Calculated properties

We ran DFT (PBEsol) on orthorhombic Ca$_{2}$CoCuN$_{2}$ (No. 47) and found that its calculated band gap is 0.0 eV.

We ran MS1 on tetragonal WPd$_{8}$ (No. 139) and found that its calculated band gap is 0.0 eV.

When orthorhombic YNi$_{2}$B$_{2}$ (No. 70) is calculated with HISS+SOC, the calculated band gap is 0.0 eV.

When rhombohedral Na$_{2}$MnTeO$_{6}$ (No. 146) (ferromagnetic (10$\bar{1}$1) planes stacked antiferromagnetically) is calculated with M08-HX, the calculated band gap is 7.2 eV.

When monoclinic In$_{3}$GaAl$_{4}$SbAs$_{7}$ (No. 6) is calculated with HSE06 hybrid DFT, the calculated band gap is 0.8 eV.

When Ti2Ta2Nb2C3 (C2/m) (+1.5% uniaxial strain along [100]) is calculated with TASK, the calculated band gap is 0.0 eV.

When rhombohedral AsNi$_{2}$GaO$_{6}$ (No. 146) is calculated with HSE06 hybrid DFT, the calculated band gap is 3.1 eV.

When rhombohedral Ti$_{6}$CSb (No. 148) is calculated with optB88-vdW, the calculated band gap is 0.0 eV.

When monoclinic Pb$_{2}$GeF$_{8}$ (No. 12) is calculated with optB88-vdW, the calculated band gap is 4.5 eV.

We ran optB86b-vdW+U on NaNCO (Cmcm) and found that its calculated band gap is 4.6 eV.

We ran HSE06 hybrid DFT on hexagonal ScGaO$_{3}$ (No. 194) (constrained to the ScInO$_{3}$ lattice) and found that its calculated band gap is 3.0 eV.

We ran PBE0 on Cd2Zn2Se3Te (C2) and found that its calculated band gap is 2.4 eV.